Ca5ZnPb3 in P63/mcm was studied in r2SCAN, where its g(EF) equals 0.73 per eV per atom.

tetragonal TiIr₄Zn₂Sn in P4/mmm was studied in r2SCAN, where its NN Ir–Zn separation equals 2.65 Å, its NN Ti–Ir separation equals 2.65 Å and its NN Ir–Sn separation equals 2.71 Å.

Within r2SCAN+rVV10, RaSn3Br8 in R-3m is found to have a V/N of 35.6 Å3/atom.

Within r2SCAN, hexagonal PuB₂ in P6/mmm is found to have an ε1 at 633 nm of -0.99 and an imaginary part of the dielectric function at 633 nm of 22.

tetragonal ScZr₂Ni₃ in P4/mmm was studied in r2SCAN, where its imaginary part of the interband dielectric function at 0.5 eV equals 55, its imaginary part of the interband dielectric function at 0.75 eV equals 30, its imaginary part of the interband dielectric function at 1 eV equals 23, its imaginary part of the interband dielectric function at 1.25 eV equals 15, its imaginary part of the interband dielectric function at 1.5 eV equals 11 and its imaginary part of the interband dielectric function at 2 eV equals 11.

Within r2SCAN+rVV10, triclinic In₃AsSe₆ in P1̄ is found to have a mean Bader charge on indium atoms of 1.19 e, a mean Bader charge on arsenic atoms of 0.61 e and a mean Bader charge on selenium atoms of -0.70 e.

tetragonal CuAg₄ in P4/nmm was studied in r2SCAN, where its imaginary part of the interband dielectric function at 0.5 eV equals 12, its imaginary part of the interband dielectric function at 0.75 eV equals 7.8, its imaginary part of the interband dielectric function at 1 eV equals 3.2, its imaginary part of the interband dielectric function at 1.25 eV equals 1.5, its imaginary part of the interband dielectric function at 1.5 eV equals 1.3 and its imaginary part of the interband dielectric function at 2 eV equals 1.3.

tetragonal Mg₂In₅ in I4/mmm was studied in r2SCAN, where its width of the hyperbolic region equals 0.00 eV and its mean ε2 over 800–2500 nm (interband only, no Drude term) equals 56.

monoclinic Ti₃NiPd₃As₄ in Pm was studied in r2SCAN (remark: metallic, and in good metals electrons carry most of the heat), where its K/μ equals 2.50, its compressional wave velocity equals 5.31 km/s, its shear wave velocity equals 2.71 km/s, its mean sound velocity vm equals 3.04 km/s, its ΘD equals 357 K and its minimum lattice thermal conductivity κ_min equals 0.93 W/(m K).

Within r2SCAN, hexagonal LaRhTe in P6₃/mmc is found to have a g(EF) of 0.27 per eV per atom.

Within r2SCAN, triclinic CuZn₂(AsO₄)₂ in P1̄ is found to have a stiffness coefficient c44 of 44.0 GPa, a stiffness coefficient c55 of 34.7 GPa, a stiffness coefficient c66 of 56.2 GPa, a stiffness coefficient c14 of -12.8 GPa, a stiffness coefficient c15 of 31.5 GPa and a stiffness coefficient c16 of -3.8 GPa.

triclinic CsAgCo₂Cl₈ in P1 was studied in HSE06, where its calculated direct gap Eg^dir equals 1.71 eV.